Calculated properties

monolayer MoS2, with one top S in 16 missing, etch step NF3(g) → F (on 2 Mo) + NF2 (near the surface, with no covalent bond to it) (NF3 breaking its N-F bond), 1.40 nm² cell by r2SCAN+rVV10 => ΔZPE‡ (relative to the adsorbed state) -0.04 eV, ΔE_ZPE of the transition state vs. separated reactants -0.03 eV, ΔE_ZPE of adsorption into the pre-reaction state 0.01 eV
InGaZnO4 in a low-density amorphous state at 5.24 g/cm³, Ga atom (bonded to 4 O at 1.82 to 1.88 Å), defect-free, quenched sample 6 by LAK on r2SCAN geometries (remark: such values missed their lab check; a learned potential made the glass) => ⁷¹Ga quadrupolar coupling constant C_Q 11.4 MHz
hydroxylated monoclinic ZrO2 (-111) surface with a bridging OH density of 4.5 nm⁻², reaction OH* + aniline → NHPh* + H2O, 1.33 nm² cell, gas at 10 Pa by transition-state theory on HSE06-D3(BJ)//r2SCAN+rVV10 (remark: r2SCAN+rVV10 missed its lab check on sticking probabilities) => lg of the reactive collision probability at the surface at 250 °C -0.1
gaseous NiCl2(thf)⁺, doublet, in loosely held pieces, cation of: dichloro(tetrahydrofuran)nickel by ωB97X-D3(BJ) (remark: DFT may falsely share the charge between the ion's pieces) => E_ZPE 3.205 eV
an As vacancy near the interface of Al2O3 on cation-terminated In0.5Ga0.5As(001), 4.8 Å into the In0.5Ga0.5As from interface 2, the lower cation-terminated (001) face of In0.5Ga0.5As against Al2O3, at a site bonded to 2 Ga + 2 In, Fermi level at the VBM of In0.5Ga0.5As, against grey As by DFT-r2SCAN (remark: one site in one model; the defect moves or rebonds away from this site; not converged with the cell's size; not checked against measurements) => defect formation energy in charge state -3 4.89 eV
interstitial O in amorphous In-Ga oxide (In:Ga = 3:1), at a site where it rests at charge 0 as a peroxide ion, with O bonded to Ga at 1.95 Å, In at 2.22 Å, and O bonded to Ga at 1.93 Å, In at 2.33 Å, Fermi level at the conduction band minimum, against ½O2 by DFT-HSE06 (remark: a learned potential made the glass; not checked against measurements, and a related check on crystals missed; a single hole may be bound too weakly; one site in one model) => formation energy in charge state -1 1.02 eV
ferroelectric LiNbO3 in R3c, Na on Nb's site by DFT-r2SCAN (remark: this charge state isn't settled) => d_min(Na–O), q = +4 2.15 Å, Na dopant offset from the lattice site at q = +4 0.74 Å, d_min(Na–O), q = +3 2.10 Å, Na dopant offset from the lattice site at q = +3 0.76 Å, d_min(Na–O), q = +1 2.04 Å, Na dopant offset from the lattice site at q = +1 0.58 Å
gas-phase dissociation SiF3(StBu) → SiF2(StBu) + F by r2SCAN-D4//ωB97X-D3(BJ) (remark: not checked against measurements) => bond dissociation energy D_0 6.71 eV
bare Mo(110) against amorphous Si3N4 having 4.3 NH2 and 4.3 NH sites per nm², initial uptake of Mo(CO)6 after the inhibitor trimethylamine (100 Pa; a full layer wherever it stays), precursor at 10 Pa by transition-state theory on r2SCAN+rVV10 (no better than guessing on published processes) (remark: this method missed its lab check on sticking probabilities; first steps on ideal surfaces, not a film's selectivity; one patch of a glass that a learned potential made; the slab has a lower form; this approach missed its lab check on selectivity; uptake on Mo(110) is rough) => log10(R_Mo(110)/R_Si3N4) for uptake at 150 °C 11.7, log10(R_Mo(110)/R_Si3N4) for uptake at 250 °C 9.8, log10(R_Mo(110)/R_Si3N4) for uptake at 350 °C 8.1
α-Al2O3 in R-3c, Pt on Al's site, charge +1, no free-carrier scattering, 1e20 defects/cm³, averaged over directions by HSE06 (partly with r2SCAN force constants) + T-matrix and Boltzmann transport (remark: the same calculation in r2SCAN missed its lab check on dopants that give free carriers; the defect's scattering is probably a little low) => κ_L (300 K, boundary MFP 20 nm) 10.4 W/(m K), κ_L (300 K, boundary MFP 100 nm) 15.0 W/(m K), κ_L (300 K, boundary MFP 1000 nm) 20.6 W/(m K)
near-interface H interstitial in the o-Hf0.5Zr0.5O2(100)/a-Al2O3 stack, 2.5 Å into the amorphous Al2O3 from interface 2, bonded to 1 O at charge +1, bonded to 2 Al at charge -1 by HISS (remark: one site in one model; the same calculation in HSE06 missed its lab check) => thermodynamic transition level (+1/-1) with respect to the valence band maximum of orthorhombic Hf0.5Zr0.5O2 4.59 eV
Sb-substituted Si3Ge (P-4m2, 3.12% of Ge atoms replaced, dopant density 3.8×10²⁰ cm⁻³), ordered alloy, periodic array of neutral dopants, at the undoped r2SCAN lattice, no spin-orbit coupling by TASK on r2SCAN geometries (remark: the same calculation in HSE06 missed its lab check) => rigid-band optical mass m*_opt along c of the undoped crystal at matched electron density 0.345 m0, basal-plane (⊥ c) electron conductivity mass of the pristine host under equivalent rigid-band n-type doping 0.496 m0